First-principles data

| Compound | System | Method | Remark | Result |
|---|---|---|---|---|
| monoclinic (P21/c) HfO2 with Ba on 9.38% of the cation sites and compensating vacancies on 4.69% of the O sites | stress-free, one quasi-random Hf29Ba3O61 cell | r²SCAN+rVV10 | - | average low-frequency dielectric constant at constant strain 18.3; lowest eigenvalue of the clamped static dielectric tensor 15.4; ε_2^S (static, ε_1^S ≤ ε_2^S ≤ ε_3^S, principal values) 19.2; largest eigenvalue of the static dielectric tensor at fixed strain 20.4 |
| vacancy-compensated Tm-doped Pca2₁ ZrO2, Tm on 12.5% of cation sites and vacancies on 3.12% of O sites | stress-free, one quasi-random Zr28Tm4O62 cell | DFT (LDA) | the polar phase is strongly distorted | average low-frequency dielectric constant at constant strain 29.9; static k value along the long a-axis at fixed strain 23.9; b-axis static k value at fixed strain 27.3; static k value along the polar c axis at fixed strain 38.4 |
| SrTiO3 (perovskite, 8 f.u. cell, 4 Ba in place of Sr) | one quasi-random cell, (111) film at +2% biaxial strain, space group Cc, pseudocubic axes a ≤ b ≤ c, single domain at 0 K and fixed strain | DFT (LDA) | the same calculation in r2SCAN+rVV10 missed its lab check; for one orientation of the dopants; the cell is polar, so this may be a frozen ferroelectric's response; omits the quantum motion that keeps real SrTiO3 non-polar | orientationally averaged static dielectric constant 91.3; static dielectric constant perpendicular to the film 78.4; a-axis static dielectric constant 105; b-axis static k value 105; c-axis static dielectric constant 64.7 |
| SrTiO3 (perovskite, 4 f.u. cell, 1 Zr in place of Ti) | (001) film at -1% biaxial strain, space group P1, pseudocubic axes a ≤ b, single domain at 0 K and fixed strain | DFT (LDA) | the same calculation in r2SCAN+rVV10 missed its lab check; for one orientation of the dopants; the cell is polar, so this may be a frozen ferroelectric's response; omits the quantum motion that keeps real SrTiO3 non-polar | orientationally averaged static dielectric constant 195; static dielectric constant perpendicular to the film 46.2; a-axis static dielectric constant 270; b-axis static k value 270; c-axis static dielectric constant 46.2 |
| HfO2:Sc,Ta (3.12 and 3.12 cat%, respectively) in the monoclinic P21/c phase | stress-free, one quasi-random Hf30ScTaO64 cell | DFT-HSE06 | - | average low-frequency dielectric constant at constant strain 17.2; lowest eigenvalue of the clamped static dielectric tensor 14.5; ε_2^S (static, ε_1^S ≤ ε_2^S ≤ ε_3^S, principal values) 17.7; largest eigenvalue of the static dielectric tensor at fixed strain 19.5 |
| SrTiO3 (perovskite, 4 f.u. cell, 1 C in place of Ti) | stress-free, space group P1, pseudocubic axes a ≤ b ≤ c, single domain at 0 K and fixed strain | DFT (LDA) | the same calculation in r2SCAN+rVV10 missed its lab check; the cell is polar, so this may be a frozen ferroelectric's response; omits the quantum motion that keeps real SrTiO3 non-polar | orientationally averaged static dielectric constant 45.0; a-axis static dielectric constant 29.4; b-axis static k value 47.2; c-axis static dielectric constant 58.3 |
| Hf-alloyed RP Sr4Ti3O10 (1 Ti → Hf per 2 f.u.) | stress-free, space group C2/m, the ideal Ruddlesden-Popper cell's axes a ≤ b, single domain at 0 K and fixed strain | DFT-PBEsol | the same calculation in r2SCAN+rVV10 missed its lab check | orientationally averaged static dielectric constant 167; a-axis static dielectric constant 226; b-axis static k value 228; c-axis static dielectric constant 47.7 |
| polar orthorhombic (Pca21) Hf0.5Zr0.5O2 with Mg on 3.12% of the cation sites, compensating vacancies on 1.56% of the O sites and uncompensated vacancies on 3.12% of the O sites | stress-free, one quasi-random Zr16Hf15MgO61 cell | DFT-HSE06 | not checked against measurements | average low-frequency dielectric constant at constant strain 23.9; average ion-clamped dielectric constant ε_∞ 4.78; static k value along the long a-axis at fixed strain 20.2; b-axis static k value at fixed strain 25.2; static k value along the polar c axis at fixed strain 26.4 |
| charge-compensated Pr-doped tetragonal HfO2 (P42/nmc) with Pr on 12.5% of cation sites and vacancies on 3.12% of O sites | stress-free, one quasi-random Hf28Pr4O62 cell | DFT (LDA) | the same calculation in r2SCAN+rVV10 missed its lab check; the cell is held, and may deform if free | average low-frequency dielectric constant at constant strain 37.4; lowest eigenvalue of the clamped static dielectric tensor 25.3; ε_2^S (static, ε_1^S ≤ ε_2^S ≤ ε_3^S, principal values) 33.1; largest eigenvalue of the static dielectric tensor at fixed strain 53.8 |
| tetragonal (P42/nmc) HfO2 with C on 3.12% of the cation sites | stress-free, one quasi-random Hf31CO64 cell | DFT (LDA) | the same calculation in r2SCAN+rVV10 missed its lab check; the tetragonal cell is distorted, and is tetragonal only on average | average low-frequency dielectric constant at constant strain 27.4; lowest eigenvalue of the clamped static dielectric tensor 20.1; ε_2^S (static, ε_1^S ≤ ε_2^S ≤ ε_3^S, principal values) 29.2; largest eigenvalue of the static dielectric tensor at fixed strain 32.8 |
| polar orthorhombic (Pca21) Hf0.5Zr0.5O2 with Sc on 12.5% of the cation sites and compensating vacancies on 3.12% of the O sites | stress-free, one quasi-random Hf14Zr14Sc4O62 cell | DFT-r2SCAN | - | average low-frequency dielectric constant at constant strain 27.1; static k value along the long a-axis at fixed strain 20.5; b-axis static k value at fixed strain 25.5; static k value along the polar c axis at fixed strain 35.4 |
| monoclinic P21/c ZrO2 doped with 3.12% Si on the cation sites | stress-free, one quasi-random Zr31SiO64 cell | DFT (LDA) | - | average low-frequency dielectric constant at constant strain 19.9; lowest eigenvalue of the clamped static dielectric tensor 16.6; ε_2^S (static, ε_1^S ≤ ε_2^S ≤ ε_3^S, principal values) 20.2; largest eigenvalue of the static dielectric tensor at fixed strain 22.8 |
| Ruddlesden-Popper Sr2TiO4 | (001) film at -0.5% biaxial strain, space group I4/mmm, the ideal Ruddlesden-Popper cell's axes a ≤ b, single domain at 0 K and fixed strain | r²SCAN+rVV10 with PBEsol's Born charges and ε∞ | this method missed its lab check | orientationally averaged static dielectric constant 45.6; static dielectric constant perpendicular to the film 19.4; a-axis static dielectric constant 58.8; b-axis static k value 58.8; c-axis static dielectric constant 19.4 |
| P42/nmc-phase ZrO2 with 12.5% Ge on the cation sublattice, dopants filling neighbouring cation planes one by one, the planes normal to the b axis of the polar phase | stress-free, Zr28Ge4O64 cell | DFT (LDA) | the same calculation in r2SCAN+rVV10 missed its lab check | average low-frequency dielectric constant at constant strain 28.7; lowest eigenvalue of the clamped static dielectric tensor 26.3; ε_2^S (static, ε_1^S ≤ ε_2^S ≤ ε_3^S, principal values) 26.6; largest eigenvalue of the static dielectric tensor at fixed strain 33.1 |
| perovskite-phase SrTiO3 | (110) film clamped to the lattice of LaNiO3, space group Imma, pseudocubic axes a ≤ b, single domain at 0 K and fixed strain | DFT (LDA) | the same calculation in r2SCAN+rVV10 missed its lab check; functionals disagree over twofold along one direction; functionals disagree on whether it's polar; omits the quantum motion that keeps real SrTiO3 non-polar | orientationally averaged static dielectric constant 333; static dielectric constant perpendicular to the film 479; a-axis static dielectric constant 448; b-axis static k value 468; c-axis static dielectric constant 83.3 |
| (In, H) co-doped rutile TiO2 (2 Ti-site In and 2 interstitial H in 8 f.u.) | lowest arrangement found, stress-free, space group Ima2, the ideal rutile cell's axes a ≤ b, single domain at 0 K and fixed strain | r²SCAN+rVV10 with PBEsol's Born charges and ε∞ | this method missed its lab check; undoped rutile TiO2 comes out much too soft | orientationally averaged static dielectric constant 41.7; a-axis static dielectric constant 41.6; b-axis static k value 41.6; c-axis static dielectric constant 42.1 |
| charge-compensated Mg-doped tetragonal ZrO2 (P42/nmc) with Mg on 3.12% of cation sites and vacancies on 1.56% of O sites | clamped to the polar phase's (111) plane at +2% biaxial strain, in its own lowest orientation, one quasi-random Zr31MgO63 cell | DFT-r2SCAN | the same calculation in r2SCAN+rVV10 missed its lab check; the tetragonal cell is distorted, and is tetragonal only on average | average low-frequency dielectric constant at constant strain 39.1; clamped out-of-plane static dielectric constant, with the fourfold axis tilted about 55° from the normal 29.5; lowest eigenvalue of the clamped static dielectric tensor 19.9; ε_2^S (static, ε_1^S ≤ ε_2^S ≤ ε_3^S, principal values) 38.3; largest eigenvalue of the static dielectric tensor at fixed strain 59.2 |
| monoclinic ZrO2 (P21/c) with uncompensated O vacancies on 1.56% of O sites | clamped to the polar phase's (111) plane at 0% biaxial strain, in its own lowest orientation, Zr32O63 cell | r²SCAN+rVV10 | not checked against measurements; the monoclinic phase is strongly distorted | average low-frequency dielectric constant at constant strain 26.3; ε_r,⊥ (static, clamped), long axis ~55° and twofold axis ~55° to the film's normal, normal within its acute angle 22.6; average ion-clamped dielectric constant ε_∞ 5.06; lowest eigenvalue of the clamped static dielectric tensor 17.1; ε_2^S (static, ε_1^S ≤ ε_2^S ≤ ε_3^S, principal values) 24.5; largest eigenvalue of the static dielectric tensor at fixed strain 37.5 |
| m-Hf0.5Zr0.5O2 (P21/c) | clamped to the polar phase's (011) plane at +1% biaxial strain, in its own lowest orientation, one quasi-random Hf16Zr16O64 cell | DFT (LDA) | not checked against measurements | average low-frequency dielectric constant at constant strain 20.0; static permittivity normal to the film (at fixed strain, with its long axis in the film's plane and its twofold axis at about 45° to the film's normal) 22.0; average ion-clamped dielectric constant ε_∞ 5.22; lowest eigenvalue of the clamped static dielectric tensor 15.5; ε_2^S (static, ε_1^S ≤ ε_2^S ≤ ε_3^S, principal values) 21.9; largest eigenvalue of the static dielectric tensor at fixed strain 22.7 |
| tetragonal (P42/nmc) Hf0.5Zr0.5O2 with Ge on 25% of the cation sites | stress-free, one quasi-random Hf12Zr12Ge8O64 cell | DFT-HSE06 | the same calculation in r2SCAN+rVV10 missed its lab check; the tetragonal cell is distorted, and is tetragonal only on average; the cell is held, and may deform if free | average low-frequency dielectric constant at constant strain 26.0; lowest eigenvalue of the clamped static dielectric tensor 16.8; ε_2^S (static, ε_1^S ≤ ε_2^S ≤ ε_3^S, principal values) 28.0; largest eigenvalue of the static dielectric tensor at fixed strain 33.2 |
| polar orthorhombic (Pca21) Hf0.5Zr0.5O2 with Y on 6.25% of the cation sites and Ta on 6.25% of the cation sites | stress-free, one quasi-random Hf14Zr14Y2Ta2O64 cell | DFT (LDA) | - | average low-frequency dielectric constant at constant strain 23.2; static k value along the long a-axis at fixed strain 20.5; b-axis static k value at fixed strain 25.7; static k value along the polar c axis at fixed strain 23.4 |
| monoclinic P21/c ZrO2 with 6.25% cation-site Sc doping and 1.56% of O sites vacant for charge compensation | clamped to the polar phase's (001) plane at +3% biaxial strain, in its own lowest orientation, one quasi-random Zr30Sc2O63 cell | DFT-PBEsol | not checked against measurements | average low-frequency dielectric constant at constant strain 20.7; static permittivity normal to the film at fixed strain, with its long axis in the film's plane and its twofold axis in the film's plane 22.5; average ion-clamped dielectric constant ε_∞ 5.23; lowest eigenvalue of the clamped static dielectric tensor 17.9; ε_2^S (static, ε_1^S ≤ ε_2^S ≤ ε_3^S, principal values) 21.6; largest eigenvalue of the static dielectric tensor at fixed strain 22.5 |
| charge-compensated Be-doped tetragonal ZrO2 (P42/nmc) with Be on 3.12% of cation sites and vacancies on 1.56% of O sites | stress-free, one quasi-random Zr31BeO63 cell | DFT-PBEsol | the same calculation in r2SCAN+rVV10 missed its lab check; the cell is held, and may deform if free | average low-frequency dielectric constant at constant strain 46.4; lowest eigenvalue of the clamped static dielectric tensor 20.9; ε_2^S (static, ε_1^S ≤ ε_2^S ≤ ε_3^S, principal values) 53.6; largest eigenvalue of the static dielectric tensor at fixed strain 64.8 |
| TiO2 (anatase) | (001) film strained 50% of the way to the lattice of SrVO3, space group I41/amd, the ideal anatase cell's axes a ≤ b, single domain at 0 K and fixed strain | DFT-PBEsol | the same calculation in r2SCAN+rVV10 missed its lab check | orientationally averaged static dielectric constant 58.5; static dielectric constant perpendicular to the film 29.4; a-axis static dielectric constant 73.1; b-axis static k value 73.1; c-axis static dielectric constant 29.4 |
| tetragonal (P42/nmc) ZrO2 with Te on 6.25% of the cation sites | stress-free, one quasi-random Zr30Te2O64 cell | DFT-r2SCAN | the same calculation in r2SCAN+rVV10 missed its lab check | average low-frequency dielectric constant at constant strain 63.7; lowest eigenvalue of the clamped static dielectric tensor 19.7; ε_2^S (static, ε_1^S ≤ ε_2^S ≤ ε_3^S, principal values) 79.1; largest eigenvalue of the static dielectric tensor at fixed strain 92.4 |
| silicon-doped tetragonal ZrO2 (P42/nmc) with 6.25% of cation sites taken by Si and 1.56% of O sites empty without charge compensation | stress-free, one quasi-random Zr30Si2O63 cell | DFT (LDA) | the same calculation in r2SCAN+rVV10 missed its lab check | average low-frequency dielectric constant at constant strain 34.4; lowest eigenvalue of the clamped static dielectric tensor 28.1; ε_2^S (static, ε_1^S ≤ ε_2^S ≤ ε_3^S, principal values) 33.2; largest eigenvalue of the static dielectric tensor at fixed strain 41.8 |
| polar orthorhombic (Pca21) ZrO2 with Ca on 3.12% of the cation sites and Mo on 3.12% of the cation sites | stress-free, one quasi-random Zr30CaMoO64 cell | r²SCAN+rVV10 | - | average low-frequency dielectric constant at constant strain 26.6; static k value along the long a-axis at fixed strain 22.3; b-axis static k value at fixed strain 28.1; static k value along the polar c axis at fixed strain 29.3 |
| Ti-substituted Pca2₁ ZrO2, 6.25% of cation sites | (001) film at -1% biaxial strain, one quasi-random Zr30Ti2O64 cell | DFT-PBEsol | not checked against measurements | average low-frequency dielectric constant at constant strain 27.5; out-of-plane static dielectric constant at fixed strain 29.1; average ion-clamped dielectric constant ε_∞ 5.66; static k value along the long a-axis at fixed strain 23.5; b-axis static k value at fixed strain 29.9; static k value along the polar c axis at fixed strain 29.1 |
| vacancy-compensated Ga-doped Pca2₁ Hf0.5Zr0.5O2, Ga on 6.25% of cation sites and vacancies on 1.56% of O sites | (111) film at +2% biaxial strain, one quasi-random Hf15Zr15Ga2O63 cell | r²SCAN+rVV10 | not checked against measurements | average low-frequency dielectric constant at constant strain 26.6; out-of-plane static dielectric constant at fixed strain 27.0; average ion-clamped dielectric constant ε_∞ 4.82; static k value along the long a-axis at fixed strain 20.7; b-axis static k value at fixed strain 28.2; static k value along the polar c axis at fixed strain 30.8 |
| monoclinic (P21/c) ZrO2 with Sc on 6.25% of the cation sites and compensating vacancies on 1.56% of the O sites | stress-free, one quasi-random Zr30Sc2O63 cell | r²SCAN+rVV10 | - | average low-frequency dielectric constant at constant strain 19.3; lowest eigenvalue of the clamped static dielectric tensor 16.2; ε_2^S (static, ε_1^S ≤ ε_2^S ≤ ε_3^S, principal values) 20.2; largest eigenvalue of the static dielectric tensor at fixed strain 21.5 |
| rutile-type TiO2–GeO2 superlattice with (100) interfaces | 2 and 1 cation planes in turn, stress-free, space group Pnnm, the ideal rutile cell's axes, single domain at 0 K and fixed strain | DFT (LDA) | the same calculation in r2SCAN+rVV10 missed its lab check; undoped rutile TiO2 comes out much too soft | orientationally averaged static dielectric constant 65.3; static dielectric constant along the stacking direction 35.1; a-axis static dielectric constant 35.1; b-axis static k value 36.4; c-axis static dielectric constant 124 |
| tin-doped tetragonal ZrO2 (P42/nmc) with 3.12% of cation sites taken by Sn and 1.56% of O sites empty without charge compensation | stress-free, one quasi-random Zr31SnO63 cell | DFT-PBEsol | the same calculation in r2SCAN+rVV10 missed its lab check | average low-frequency dielectric constant at constant strain 50.4; lowest eigenvalue of the clamped static dielectric tensor 20.6; ε_2^S (static, ε_1^S ≤ ε_2^S ≤ ε_3^S, principal values) 64.8; largest eigenvalue of the static dielectric tensor at fixed strain 65.7 |